formula & symmetry & functional & enthalpy of formation [eV/atom] & experiment \\
\hline
β′-MoO3 & P21/c, No. 14 & r2SCAN & -2.07 & MoO3 (Pnma): formation enthalpy -737 kJ/mol \\
AlCs23Se36Th12 & Cm, No. 8 & HSEsol & -1.71 & - \\
N2OSrZr2 & P-3m1, No. 164 & r2SCAN & -1.94 & - \\
S15SeSrZn15 & Pmc21, No. 26 & r2SCANh & -1.09 & - \\
AgMoS4V & Cmcm, No. 63 & r2SCAN+rVV10 & -0.85 & - \\
CaN2Sn & I-42d, No. 122 & r2SCAN+rVV10 & -0.62 & - \\
ZnGa2GeAs4 & I-42m & HSE06 & -0.34 & - \\
AlF6La & R-3m, No. 166 & HSEsol & -4.04 & - \\
LiBeGa4SbAs4 & I-4 & HSEsol & -0.39 & - \\
Ba2Fe2O5 & P21, No. 4 & r2SCAN+U & -2.34 & - \\
BiO & C2/m, No. 12 & r2SCAN+rVV10 & -0.85 & BiO (phase not stated): formation enthalpy -49.9 kcal/mol (298 K) \\
CaCo2Fe3 & P6/mmm, No. 191 & r2SCAN & 0.08 & - \\